[HSE06 hybrid DFT] GaGeS (R-3m, no. 166): calculated E_g = 0.78 eV